Computed values

Y,P co-doped antipolar orthorhombic Pbca HfO₂ with 9.38% Y and 9.38% P on the cation sites, stress-free, Hf₂₆Y₃P₃O₆₄ SQS supercell, one configuration
functional: r2SCAN+rVV10
remark: not checked against measurements
smallest pseudocubic lattice constant: 5.055 angstrom
intermediate edge length of the pseudocubic cell: 5.108 angstrom
longest edge of the pseudocubic cell: 5.231 angstrom

antipolar Pbca phase of ZrO₂ with Sc substituted on 12.5% of the cation sites and 3.12% of the O sites vacant for charge compensation, on a (111) polar-phase template at 0% epitaxial strain, in its own energetically favored orientation, one Zr₂₈Sc₄O₆₂ quasirandom configuration
functional: r2SCAN+rVV10
remark: not checked against measurements
smallest pseudocubic lattice constant: 5.037 angstrom
intermediate edge length of the pseudocubic cell: 5.108 angstrom
longest edge of the pseudocubic cell: 5.232 angstrom

antipolar Pbca phase of ZrO₂ with In substituted on 6.25% of the cation sites and 1.56% of the O sites vacant for charge compensation, on a (001) polar-phase template at 0% epitaxial strain, in its own energetically favored orientation, one Zr₃₀In₂O₆₃ quasirandom configuration
functional: DFT (PBEsol)
remark: not checked against measurements
smallest pseudocubic lattice constant: 5.038 angstrom
intermediate edge length of the pseudocubic cell: 5.060 angstrom
longest edge of the pseudocubic cell: 5.257 angstrom

P42/nmc-phase HfO₂ whose cation sites are 6.25% Mg and whose O sites are 3.12% vacant, the vacancies compensating the dopant, on a (001) polar-phase template at -2% epitaxial strain, in its own energetically favored orientation, one Hf₃₀Mg₂O₆₂ quasirandom configuration
functional: DFT (LDA)
remark: not checked against measurements; the tetragonal cell is distorted, and is tetragonal only on average
smallest pseudocubic lattice constant: 4.882 angstrom
intermediate edge length of the pseudocubic cell: 5.052 angstrom
longest edge of the pseudocubic cell: 5.104 angstrom

antipolar Pbca phase of Hf₀.₅Zr₀.₅O₂ with Zn substituted on 3.12% of the cation sites and 1.56% of the O sites vacant for charge compensation, on a (111) polar-phase template at 0% epitaxial strain, in its own energetically favored orientation, one Zr₁₆Hf₁₅ZnO₆₃ quasirandom configuration
functional: DFT (PBEsol)
remark: not checked against measurements
smallest pseudocubic lattice constant: 5.018 angstrom
intermediate edge length of the pseudocubic cell: 5.069 angstrom
longest edge of the pseudocubic cell: 5.239 angstrom

HfO₂ in the orthorhombic Pbcn structure with 6.25% Nd on the cation sublattice and 1.56% charge-compensating vacancies on the O sublattice, on a (111) polar-phase template at +2% epitaxial strain, in its own energetically favored orientation, one Hf₃₀Nd₂O₆₃ quasirandom configuration
functional: DFT (r2SCAN)
remark: not checked against measurements
smallest pseudocubic lattice constant: 5.053 angstrom
intermediate edge length of the pseudocubic cell: 5.230 angstrom
longest edge of the pseudocubic cell: 5.537 angstrom

vacancy-compensated Y-doped Pca2₁ HfO₂, Y on 6.25% of cation sites and vacancies on 1.56% of O sites, on a (001) polar-phase template at +2% epitaxial strain, in its own energetically favored orientation, one Hf₃₀Y₂O₆₃ quasirandom configuration
functional: DFT (r2SCAN)
remark: not checked against measurements
smallest pseudocubic lattice constant: 4.994 angstrom
intermediate edge length of the pseudocubic cell: 5.147 angstrom
longest edge of the pseudocubic cell: 5.366 angstrom

antipolar orthorhombic Hf₀.₅Zr₀.₅O₂ (Pbca) with 3.12 cat.% La, 3.12 cat.% Gd and charge-compensating oxygen vacancies (1.56% of O sites), stress-free, Hf₁₅Zr₁₅LaGdO₆₃ SQS supercell, one configuration
functional: DFT (PBEsol)
remark: not checked against measurements
smallest pseudocubic lattice constant: 5.027 angstrom
intermediate edge length of the pseudocubic cell: 5.095 angstrom
longest edge of the pseudocubic cell: 5.255 angstrom

monoclinic Hf₀.₇₅Zr₀.₂₅O₂, space group P21/c, doped with aluminum (6.25% of cation sites) and containing 1.56% compensating oxygen vacancies, stress-free, Hf₂₃Zr₇Al₂O₆₃ SQS supercell, one configuration
functional: DFT (LDA)
remark: not checked against measurements
smallest pseudocubic lattice constant: 5.056 angstrom
intermediate edge length of the pseudocubic cell: 5.109 angstrom
longest edge of the pseudocubic cell: 5.223 angstrom

Sr-Nb co-doped m-HfO₂ (P21/c), 3.12 cat% Sr and 6.25 cat% Nb, stress-free, Hf₂₉Nb₂SrO₆₄ SQS supercell, one configuration
functional: r2SCAN+rVV10
remark: not checked against measurements
smallest pseudocubic lattice constant: 5.097 angstrom
intermediate edge length of the pseudocubic cell: 5.195 angstrom
longest edge of the pseudocubic cell: 5.259 angstrom

non-polar orthorhombic (Pbcn) Hf0.5Zr0.5O2 with Ba on 3.12% of the cation sites and Ta on 6.25% of the cation sites, stress-free, one quasi-random Zr15Hf14Ta2BaO64 cell
functional: DFT (PBEsol)
remark: not checked against measurements
smallest pseudocubic lattice constant: 4.953 angstrom
intermediate edge length of the pseudocubic cell: 5.212 angstrom
longest edge of the pseudocubic cell: 5.714 angstrom

Ti-substituted Hf₀.₅Zr₀.₅O₂ (monoclinic, P21/c) with a Ti cation fraction of 12.5%, on a (001) polar-phase template at -2% epitaxial strain, in its own energetically favored orientation, one Hf₁₄Zr₁₄Ti₄O₆₄ quasirandom configuration
functional: DFT (LDA)
remark: not checked against measurements
smallest pseudocubic lattice constant: 4.854 angstrom
intermediate edge length of the pseudocubic cell: 5.068 angstrom
longest edge of the pseudocubic cell: 5.270 angstrom